DFT results

Formula	Symmetry	System	Functional	Remark	Result
RuFeIr4	Pmmm	(110) surface, 6.5 Å film	GGA-PBEsol	-	⟨dNN⟩ 2.607 Å; slab thickness d between the centres of the outermost atoms 4.258 Å; shortest nearest-neighbor distance 2.561 Å
CaRuSn	P4/nmm	(100) surface, 9.0 Å film	r²SCAN	-	⟨dNN⟩ 2.733 Å; slab thickness d between the centres of the outermost atoms 6.888 Å; shortest nearest-neighbor distance 2.601 Å
HfZr₂MoC₄ (hafnium zirconium molybdenum carbide)	No. 160	(112̄0) slab, 6.5 Å thick	r²SCAN	-	⟨dNN⟩ 2.116 Å; slab thickness d between the centres of the outermost atoms 4.794 Å; shortest nearest-neighbor distance 1.980 Å
Ag2CuInS4	I-4	(100) surface, 14.0 Å film	r²SCAN	-	⟨dNN⟩ 2.313 Å; slab thickness d between the centres of the outermost atoms 14.72 Å; shortest nearest-neighbor distance 2.073 Å
TeSe₂	No. 166	sheet, 1L	HSE06+D3	-	⟨dNN⟩ 2.789 Å; out-of-plane distance between the outermost atoms 3.273 Å; length of lattice vector a 3.912 Å
TaRh2	-	(001) film, about 12 Å thick, with Co for the outermost Rh	GGA-PBEsol	-	⟨dNN⟩ 2.524 Å; out-of-plane distance between the outermost atoms 10.46 Å; distance from a substituent to the closest unsubstituted atom of the slab 2.324 Å
Ba₂NbO₄ (barium niobium oxide)	No. 139	(001) slab, 19.8 Å thick	r²SCAN	-	⟨dNN⟩ 2.232 Å; slab thickness d between the centres of the outermost atoms 17.33 Å; shortest nearest-neighbor distance 1.959 Å
Mg₁₃Mn intermetallic	No. 12	(100) slab, 12.3 Å thick	r²SCAN	not the ground state	⟨dNN⟩ 2.957 Å; slab thickness d between the centres of the outermost atoms 11.37 Å; shortest nearest-neighbor distance 2.867 Å